Computed values

compound  case  theory  remark  result
saddle point for gas-phase formation of Rh(SiH2Cl)(PF3)2 from RhCl(PF3)2 and SiH2 by insertion  singlet path  ωB97X-D3(BJ)  -  absolute frequency of the imaginary mode 68 cm⁻¹; Rh–H bond length for the shorter additional bond between the two reactants 1.69 angstrom; Rh-H Mayer bond index for the shorter of the additional bonds between the reactant fragments 0.47; length of the longer additional bond between the reactants (Rh-H) 1.88 angstrom; Rh-H Mayer bond index for the longer of the additional bonds between the reactant fragments 0.28; Hirshfeld fragment charge (first reactant) 0.01 e
α-cristobalite SiO2(101) surface with 4.9 single silanols/nm²  etch step (*O)3Si(NH2) + H2O(g) → (*O)3Si(OH) + NH3(g) (H2O replacing NH2), 1.63 nm² cell  transition-state theory on rev-vdW-DF2//r2SCAN+rVV10  r2SCAN+rVV10 missed its lab check on barriers  log₁₀ of the barrier-crossing rate (s⁻¹ per free site) from the gas phase at 25 °C and 1 Torr -9.0; log₁₀ of the barrier-crossing rate (s⁻¹ per free site) from the gas phase at 250 °C and 1 Torr -4.0; log₁₀ of the barrier-crossing rate (s⁻¹ per free site) from the gas phase at 600 °C and 1 Torr -1.2; base-10 logarithm of the first-order rate constant in s⁻¹ for reaction of the adsorbed reactant at 25 °C -8.7; base-10 logarithm of the first-order rate constant in s⁻¹ for reaction of the adsorbed reactant at 250 °C 0.8; base-10 logarithm of the first-order rate constant in s⁻¹ for reaction of the adsorbed reactant at 600 °C 5.9